Simulation summary

Formula & Space group & System & Method & Result \\
\hline
In2Al2S2TeSe & Pm & - & DFT (PBEsol) & formation energy -0.52 eV/atom \\
trigonal Sn3As2S6 & P-3 & - & DFT (PBEsol) & mean atomic volume 24.6 Å3/atom \\
rhombohedral La2PbTiO6 & R-3 & - & rSCAN & calculated energy band gap 2.45 eV \\
AgCd2GaTe4 & I-42m & - & Hartree-Fock & calculated energy band gap 6.82 eV \\
Y3AsBi2 & P-3m1 & - & MACE-MPA-0 (machine-learned potential) & stiffness matrix element C44 47.15 GPa; ν_VRH 0.258; polycrystalline longitudinal sound velocity 3.771 km/s; transverse acoustic velocity vT in polycrystalline form 2.153 km/s; Debye temperature derived from elastic moduli 231.1 K \\
trigonal Pt3Zn2Sb & P-3m1 & - & SevenNet-l3i5 (machine-learned potential) & formation energy -0.34 eV/atom \\
LaBiO2Se & P21/m & -1.5% uniaxial strain along [001] & r2SCAN meta-GGA & energy relative to the unstrained structure 1.685 meV/atom; σ (uniaxial, tension positive) -1.697 GPa \\
trigonal HfNb2Te6 & P-31m & - & DFT-LDA & mean atomic volume 25.6 Å3/atom \\